Simulation summary

C8H15ClN4O3 (P-1)
functional: r²SCAN+rVV10
energy above hull (E_hull): 162 meV per atom
cohesion energy: 4.44 eV per atom
volumetric mass density: 1.51 g/cm^3

FeMo6Se8 (P1)
functional: r2SCAN
energy above hull (E_hull): 23 meV per atom
cohesion energy: 4.49 eV per atom
volumetric mass density: 6.57 g/cm^3

V(CO3)2 (C2/c)
functional: r²SCAN+U
energy above hull (E_hull): 77 meV per atom
volumetric mass density: 2.55 g/cm^3

LiAl5S8 (F-43m)
functional: r2SCAN
energy above hull (E_hull): 5 meV per atom
cohesion energy: 4.39 eV per atom
volumetric mass density: 2.64 g/cm^3
experimental value: Li0.5Al2.5S4 (alloy, spinel, Fd-3m): density 2.65 g/cm³ (X-ray density)